Calculated properties

formula	space group	theory	result
Ti3V2Ge3(0001) surface	P63/mcm	r2SCAN	E_surf 1.94 J/m^2
Ba3WO6	Fm-3m	HSE06	computed E_gap 4.09 eV